First-principles data

compound	space group	case	functional	remark	maximum distance from O to its first-shell neighbors [Å]
Bi2O4RbTl	C2	+2% strain along the [100] axis, no transverse cell relaxation	PBE	doubtful	2.314